With DFT-PBE, we obtain for Cs3Ac2Br9 (P321) a net moment of 0.00 μB/atom.
With DFT-r2SCAN, we obtain for CdSeO3 (Pnma) a bulk modulus of 84 GPa.
With DFT-r2SCAN, we obtain for LuThFe4P4 (P4/mmm) a calculated band gap of 0.00 eV.
With DFT-r2SCAN, we obtain for Ba3BiAs (R3c) a volume of 47.7 Å³/atom.